Formula & Symmetry & Method & Remark & Formation energy per atom [eV/atom] \\
\hline
Zr5MnSb2 & I4/mcm & HSE06 & doubtful: it includes the strain energy of another functional's geometry & -0.5 \\
orthorhombic ordered Sr₀.₅Ca₂.₅Sn₅ & Amm2 & LAK & doubtful: it includes the strain energy of another functional's geometry & -0.4 \\
cubic CoCuAl₂ & Fm-3m & HSE06 & doubtful: it includes the strain energy of another functional's geometry & -0.2 \\
tetragonal BaGeP₂ & I-42d & LDA & doubtful: it includes the strain energy of another functional's geometry & -0.6 \\
InSn2Te3 & P-3m1 & HSE06 & doubtful: it includes the strain energy of another functional's geometry & -0.3 \\
CaZr4Zn5 & P4/mmm & AM05 & doubtful: it includes the strain energy of another functional's geometry & -0.2 \\
Sr2CaIn4O9 & R32 & r²SCAN & - & -2.3 \\
tetragonal SrLa₄Se₅ & I4/mmm & r²SCAN & - & -2.3 \\